Calculated properties

B3LYP-D4/C-PCM gives the fourth transition state in the aqueous cleavage of the Ge-N bond of GeF3-NH2 (a cluster model of the oxidised surface of a nitride of Ge) by OH⁻ (3 further explicit waters, etchant at 1 mol/L, associative path; at this point: Ge-N breaks) a d(Ge–N) for the bond to the leaving group of 2.911 Å and an imaginary frequency magnitude of 163 1/cm.

B3LYP-D4/C-PCM gives the second transition state in the aqueous cleavage of the Ge-N bond of GeF3-NH2 (a cluster model of the oxidised surface of a nitride of Ge) by HF2⁻ (3 further explicit waters, etchant at 1 mol/L, associative path; at this point: 2 H transfers) a d(Ge–N) for the bond to the leaving group of 1.833 Å and an imaginary frequency magnitude of 427 1/cm.